With r2SCAN with spin–orbit coupling + Boltzmann transport, we obtain for tetragonal YCo2Si2 [I4/mmm] (remark: the same calculation in r2SCAN missed its lab check) a phonon-limited resistivity at 295 K (along a) of 16.4 μΩ cm, a phonon-limited resistivity at 295 K (along c) of 7.96 μΩ cm and a phonon-limited resistivity at 295 K (averaged over directions) of 12.1 μΩ cm.
With HSE06 (relaxed in HSE06), we obtain for substitutional N at the O site in a-InGaZnO with In:Ga:Zn = 2:1:2 (relative to half a molecule each of N2 and O2, electron chemical potential at the CBM, O site with original nearest neighbours Ga at 1.82, 1.85 Å and Zn at 1.98 Å) (remark: a learned potential made the glass; not checked against measurements, and a related check on crystals missed; one site in one model) a formation energy (charge +1) of 5.29 eV, a formation energy (charge 0) of 4.61 eV and a formation energy (charge -1) of 3.94 eV.
With r²SCAN, we obtain for an O atom (bonded to 2 Ga and 1 Zn; 3.14 Å from the defect) at an O vacancy (charge 0; the missing O was bonded to 1 Ga and 3 Zn; nearest metals Zn at 1.7 Å, Zn at 1.8 Å, Ga at 1.8 Å, Zn at 2.6 Å and In at 3.4 Å) in amorphous InGaZnO4 (remark: not checked against measurements; a learned potential made the glass; with the core hole its sign may differ) an initial-state O 1s binding-energy shift (relative to its element's mean in the defect-free film) of -0.53 eV and an initial-state O 1s binding-energy shift (relative to the same atom without the defect) of 0.01 eV.
Calculations on gaseous MoClBr3 (name: tribromochloromolybdenum) with ωB97M-V//ωB97X-D3(BJ) yield a Mo 4d share of the extra electron's orbital in the relaxed anion of 62 %, a Br 4p share of the extra electron's orbital in the relaxed anion of 30 %, a Cl 3p share of the extra electron's orbital in the relaxed anion of 4 % and a root-mean-square radius of the extra electron's orbital in the relaxed anion of 1.9 Å.
Calculations on gaseous BaF (name: barium monofluoride) with B2GP-PLYP-D3(BJ)//ωB97X-D3(BJ) (remark: not checked against measurements) yield a vertical ionization energy of 4.81 eV, an adiabatic ionization energy of 4.78 eV, a vertical electron affinity of 0.71 eV, an adiabatic electron affinity of 0.75 eV and an anion vertical detachment energy of 0.75 eV.
Calculations on the reaction cyclo[CH2CH2CH2CH2CH2CH2CH2CH2]* → cyclo[CH2CH2CH2CH2CH2CH2CH2CH]* + H* on Rh(211) with harmonic transition-state theory on RPBE//rev-vdW-DF2 (remark: the reactant is unbound in this method, so this means little) yield a log10 of the forward rate constant in s⁻¹ (200 °C) of 8.5, a log10 of the forward rate constant in s⁻¹ (300 °C) of 9.3 and a log10 of the forward rate constant in s⁻¹ (400 °C) of 9.9.
Calculations on the gas-phase reaction Sn(NMe2)3(OH) → Sn(NMe2)2(OH) + NMe2 with a collision-limit estimate on CCSD(T)//PBE0-D3(BJ) (remark: not checked against measurements) yield a log10 of an upper bound on the high-pressure rate constant in s⁻¹ (200 °C) of -6.9, a log10 of an upper bound on the high-pressure rate constant in s⁻¹ (300 °C) of -2.2 and a log10 of an upper bound on the high-pressure rate constant in s⁻¹ (400 °C) of 1.1.
Calculations on the removal of one surface atom as SiCl3(g) on Si(111) terminated with 1 ML Cl (one per top Si atom) and carrying an extra 6.9 Cl/nm² (simulation cell with a 1.15 nm² cross-section parallel to the surface) with rev-vdW-DF2//r2SCAN+rVV10 (remark: not checked against measurements; a rebuilt layer, which a real surface needn't reach; an upper bound) yield a removal energy (at the easiest site found, with any ligands taken from the surface) of 1.85 eV.
Calculations on an interstitial C atom in beta-Si3N4 (charge +4, atom: N with 1 C at 1.38 Å and 3 Si at 1.91 to 1.95 Å, 1.4 Å from the defect) with HSE06 ΔSCF on r2SCAN geometries (remark: such values missed their lab check) yield a core-level N 1s binding-energy shift (relative to the same site in the perfect crystal) of 4.89 eV and a core-level N 1s binding-energy shift (relative to the mean over N's sites in the perfect crystal) of 4.59 eV.
With HSE06 on r2SCAN geometries, we obtain for a Ga atom (bonded to 4 O; 3.05 Å from the defect) at interstitial H (charge -1; as H on metal; nearest metals Ga at 1.7 Å, In at 1.9 Å, Zn at 2.2 Å, Ga at 3.0 Å and In at 3.4 Å) in amorphous phase of In-Ga-Zn-O with 3:1:2 cation stoichiometry (remark: such values missed their lab check; a learned potential made the glass; the structure isn't a minimum in HSE06; usually not the lowest form at this charge) a quadrupole coupling C_Q of ⁷¹Ga of 18.5 MHz.
Calculations on interstitial H at the metastable form of the coincidence interface of NiAl(110) with N-terminated wurtzite AlN(000-1) (one solute atom per 0.93 nm², with AlN strained 3.7% and -2.7% to fit a 8:11 surface-cell match at 12.4° rotation) with RPBE (remark: the same calculation in r2SCAN missed its lab check; an idealized interface, with no sites tried inside the AlN; the clean interface may be only metastable; the conductor would break within itself first; the fracture surfaces are metastable) yield a Rice-Wang change in the work of separation per solute atom (negative if embrittling) (solute on the NiAl fracture surface) of -0.64 eV.
With LAK + defect scattering theory, we obtain for off-center Cl_Hf in orthorhombic HfSi2 [Cmcm] (remark: not checked against measurements) a residual resistivity in the dilute limit (averaged over directions) of 80.8 μΩ cm per at.%.